Simulation summary

| crystal | case | theory | remark | ¹¹⁵In nuclear quadrupole coupling constant (C_Q) [MHz] | electric-field-gradient (EFG) asymmetry η |
|---|---|---|---|---|---|
| amorphous In-Ga oxide (In:Ga = 2:1) | In atom (bonded to 7 O at 2.13 to 2.43 Å), defect-free, quenched sample 3 | DFT (r2SCAN) | such values missed their lab check, which had only other elements; a learned potential made the glass | -150 | 0.86 |